Computed values

| Compound | Space group | System | Theory | Result |
|---|---|---|---|---|
| Sn2Si2CGe3 | Amm2 | -1.5% uniaxial strain along [001] | HSE06 hybrid DFT | minimum optical phonon frequency ω_min at the Γ point (imaginary modes negative) 49.43 cm^-1 |
| LiBSe2 | I-42d | at 3 GPa | DFT (PBEsol) | minimum optical phonon frequency ω_min at the Γ point (imaginary modes negative) 84.46 cm^-1; average ε∞ 6.536; polarization-averaged long-wavelength refractive index 2.557; ne − no -0.013 |